Computed values

[SevenNet-0 (machine-learned potential)] niobium vanadium nitride NbVN2 (P-6), Nb_V[0] center (site 2 of 3), 36-atom simulation cell, with respect to the elemental phases: formation energy = 0.09 eV
[DFT-LDA] ordered In0.5Ga0.5As (P3m1), V_As[0] center (next to 1 Ga and 3 In), 36-atom simulation cell, with respect to the elemental phases (remark: doubtful: it includes the strain energy of another functional's geometry): formation energy = 1.94 eV
[r2SCAN meta-GGA] ordered Hf0.125Ti0.875Si (Pm), V_Si[0] center (site 1 of 8), 32-atom simulation cell, with respect to the elemental phases: formation energy = 2.76 eV
[MACE-MPA-0 (machine-learned potential)] WTiCAl (R3m), V_Ti[0] center, 28-atom simulation cell, with respect to the elemental phases: formation energy = 3.72 eV